P42/nmc-phase HfO₂ whose cation sites are 12.5% Ta and whose anion sites are 6.25% N, stress-free, one quasi-random Hf28Ta4O60N4 cell | r2SCAN+rVV10 (remark: the tetragonal cell is distorted, and is tetragonal only on average) | mean Bader charge of Ta: 2.90 e | mean Bader charge of Hf: 2.73 e | mean Bader charge of O: -1.36 e | mean Bader charge of N: -1.66 e
monoclinic (P21/c) HfO2 with Ta on 3.12% of the cation sites and N on 1.56% of the anion sites, stress-free, one quasi-random Hf31TaO63N cell | r2SCAN+rVV10 | mean Bader charge of Ta: 2.95 e | mean Bader charge of Hf: 2.72 e | mean Bader charge of O: -1.36 e | mean Bader charge of N: -1.68 e
P21/c monoclinic HfO₂ with cation-site Ta (6.25%) and anion-site N (3.12%), stress-free, one quasi-random Hf30Ta2O62N2 cell | r2SCAN+rVV10 | mean Bader charge of Ta: 2.95 e | mean Bader charge of Hf: 2.72 e | mean Bader charge of O: -1.35 e | mean Bader charge of N: -1.68 e
antipolar orthorhombic (Pbca) ZrO2 with Ta on 12.5% of the cation sites and compensating vacancies on 3.12% of the cation sites, stress-free, one quasi-random Zr27Ta4O64 cell | r2SCAN+rVV10 | mean Bader charge of Ta: 3.02 e | mean Bader charge of Zr: 2.69 e | mean Bader charge of O: -1.32 e
monoclinic (P21/c) ZrO2 with Ta on 12.5% of the cation sites and N on 6.25% of the anion sites, stress-free, one quasi-random Zr28Ta4O60N4 cell | r2SCAN+rVV10 | mean Bader charge of Ta: 2.93 e | mean Bader charge of Zr: 2.67 e | mean Bader charge of O: -1.33 e | mean Bader charge of N: -1.64 e
polar orthorhombic (Pca21) ZrO₂ with Ba on 3.12% of the cation sites and Ta on 6.25% of the cation sites, stress-free, one quasi-random Zr29Ta2BaO64 cell | r2SCAN+rVV10 | mean Bader charge of Ta: 3.04 e | mean Bader charge of Zr: 2.69 e | mean Bader charge of Ba: 1.54 e | mean Bader charge of O: -1.34 e
monoclinic (P21/c) ZrO2 with Sr on 3.12% of the cation sites and Ta on 6.25% of the cation sites, stress-free, one quasi-random Zr29Ta2SrO64 cell | r2SCAN+rVV10 | mean Bader charge of Ta: 3.04 e | mean Bader charge of Zr: 2.68 e | mean Bader charge of Sr: 1.58 e | mean Bader charge of O: -1.33 e